Computed values

bixbyite In2O3 (Ia-3), Ga on In's site, charge +1, spin 1/2, on the In site with 6 O at a mean 2.18 Å, about C1 symmetry, nucleus: In with 6 O at 2.11 to 2.34 Å, 2.34 Å from the atom with the most spin
functional: r²SCAN on HSE06 geometries
remark: the isotropic part lacks core polarization
isotropic part of the ¹¹⁵In hyperfine interaction: -38.8 MHz
axial component of the ¹¹⁵In hyperfine tensor, (A∥ − a_iso)/2: -1.98 MHz

InGaZnO4 (P2/m), W on In's site next to a vacancy of In, Ga and Zn ordered in rows, charge +2, spin 1, on the In site with 6 O at a mean 2.19 Å and the In site with 6 O at a mean 2.19 Å, about C2 symmetry, nucleus: In with 6 O at 2.13 to 2.21 Å, 2.19 Å from the atom with the most spin
functional: DFT-HSE06
remark: the isotropic part lacks core polarization
isotropic part of the ¹¹⁵In hyperfine interaction: -103 MHz
axial component of the ¹¹⁵In hyperfine tensor, (A∥ − a_iso)/2: 1.07 MHz

zinc-blende indium monophosphide, vacancy on the In sublattice (V_In), charge -2, spin 1/2, about C3v symmetry, nucleus: In with 4 P at 2.51 to 2.59 Å, 4.9 Å from the atom with the most spin, mean of 6 alike
functional: DFT-HSE06
remark: the isotropic part lacks core polarization
isotropic part of the ¹¹⁵In hyperfine interaction: -7.51 MHz
axial component of the ¹¹⁵In hyperfine tensor, (A∥ − a_iso)/2: 0.20 MHz